First-principles data

W on Hf's site next to Zr on Hf's site in monoclinic HfO2 in P21/c (charge +2, atom: Zr with 7 O at 2.04 to 2.28 Å, part of the defect) was studied in HSE06 ΔSCF on r²SCAN geometries (remark: such values missed their lab check, which had only other elements), where its core-level Zr 3d binding-energy shift (relative to Zr on Hf's site at charge 0) equals 0.50 eV. Within RPBE//rev-vdW-DF2, CH₃CH₂I* dissociation to C₂H₅* + I* on I/Ru(0001) with an initial coverage of 4.9 I atoms/nm² (lateral cell area: 1.02 nm²) (remark: not checked against measurements) is found to have a reaction energy (each species adsorbed separately) of -0.09 eV. The ligand transfer F* + B(CH3)3 → CH3* + BF(CH3)2, which hands CH3 to a top Al atom (originally bonded to 6 F) on alpha-AlF₃ (011̄2), 6-fold coordinated site (A = 1.92 nm² per surface cell) was studied in r²SCAN+rVV10, where its length of the new C-Al bond in the product equals 1.95 Å. the elementary step AlH(CH₃)₂* → AlH(CH₃)* + CH₃* on NiAl(110) (Al/Ni termination) precovered with 3.2 CH₂CHCH₂ per nm² (lateral cell area: 0.94 nm²) was studied in rev-vdW-DF2 (remark: the saddle has no imaginary mode on a rigid slab), where its Al-C distance in the transition state (breaking bond) equals 2.90 Å, its net Bader charge on the adsorbate in the transition state equals -0.05 e and its zero-point correction to the forward barrier equals -0.03 eV. Within DD-PBE0 on HSE06 geometries, a substitutional vanadium impurity at the silicon site in zinc blende silicon carbide (3C polytype, charge -1, spin 1, about Td symmetry, nucleus: Si with 4 C at 1.89 Å, 5.34 Å from the atom with the most spin, mean of 12 alike) is found to have a net spin on the atom (in its Voronoi cell) of 0.001 electrons. Within HISS, C on Ga's site with added H near the interface of Al2O3 on GaN(0001) (at a depth of 3.3 Å in GaN, measured from interface 1 between its Ga face (0001) and Al₂O₃) (remark: one site in one model; one charge is only metastable; the passivant doesn't stay bonded at the defect; includes a wider rearrangement of the stack; involves a charge at which the stack's own anions bond to each other; the same calculation in HSE06 missed its lab check) is found to have a transition level above valence band of GaN (+5/+4) of -0.07 eV. Within PBEsol on HSE06 geometries, a substitutional zinc impurity at the zirconium site in m-zirconium dioxide (charge -1, spin 1/2, about C1 symmetry, nucleus: Zr with 7 O at 2.06 to 2.28 Å, 2.13 Å from the atom with the most spin) (remark: this charge is never the stable one; the isotropic part lacks core polarization) is found to have an axial ⁹¹Zr hyperfine coupling b (A∥ = a + 2b) of 0.35 MHz. Au on Ga's site in beta-Ga2O3 in C2/m (octahedral Ga site, neutral) was studied in DFT (r2SCAN), where its distance from Au to O (the 4th nearest O) equals 2.06 Å, its stretching force constant between Au and O (the 4th nearest O) equals 10.6 eV/Å², its distance from Au to O (the 5th nearest O) equals 2.46 Å, its stretching force constant between Au and O (the 5th nearest O) equals 2.7 eV/Å², its distance from Au to O (the 6th nearest O) equals 2.49 Å and its stretching force constant between Au and O (the 6th nearest O) equals 2.9 eV/Å². A Ga atom (bonded to 5 O; 3.59 Å from the defect) at an O vacancy (charge +2; the missing O was bonded to 1 In, 1 Ga and 1 Zn; nearest metals Ga at 2.4 Å, In at 2.5 Å, Zn at 2.6 Å, Ga at 2.8 Å and Zn at 3.3 Å) in amorphous InGaZnO4 of low density (5.24 g/cm³) was studied in HSE06 on r²SCAN geometries (remark: such values missed their lab check; a learned potential made the glass), where its quadrupole coupling C_Q of ⁷¹Ga equals -19.4 MHz. (Ca, Ti)-codoped w-GaN with Ca on 8.33% and Ti on 8.33% of cation sites ((0001) film, in-plane biaxial strain -2%, a single quasi-random Ga₄₀Ca₄Ti₄N₄₈ configuration, best (lowest) unconstrained path found for reversing P in 48 f.u.) was studied in HSE06 on r²SCAN+rVV10 geometries (remark: not checked against measurements), where its switching barrier equals 94.9 meV per formula unit. Within DD-PBE0 on HSE06 geometries, Mn on Ga's site next to interstitial Li in wurtzite GaN in P63mc (charge 0, spin 5/2, about Cs symmetry) is found to have a net spin on all the Ga atoms of 0.12 electrons, a net spin on all the Li atoms of 0.04 electrons, a net spin on all the Mn atoms of 4.49 electrons and a net spin on all the N atoms of 0.35 electrons. Within RPBE//rev-vdW-DF2, the reaction MoF5* + SiI3* → MoF4* + SiFI3* on Si-terminated Mo5Si3(110) (remark: this method puts whole depositions too far uphill) is found to have a reaction energy (each species adsorbed separately) of 0.19 eV.